Compound	Space group	Method	Result
Ba₂Cu₃AuSb₄	P-4m2, no. 115	r2SCAN	resistivity × MFP, worst axis 61.6 ×10⁻¹⁶ Ω m²
FrAgF₃	I4/mcm, no. 140	r2SCAN shifted to the HSE06 gap	ordinary refractive index at 589 nm 2.13; refractive index along the c axis at 589 nm 3.52
TiV₅Mo₆	Immm, no. 71	r2SCAN	EFG tensor eigenvalue V_zz for Ti -0.33 ×10²¹ V/m²; EFG asymmetry parameter η at the Ti site 0.61; magnitude of C_Q(Ti) 1.96 MHz; highest NQR transition frequency for Ti 0.404 MHz
Ba₄CaH₁₀	R-3m, no. 166	r2SCAN	EFG tensor eigenvalue V_zz for Ca -1.95 ×10²¹ V/m²; EFG asymmetry parameter η at the Ca site 0.00; magnitude of C_Q(Ca) 1.92 MHz; highest NQR transition frequency for Ca 0.412 MHz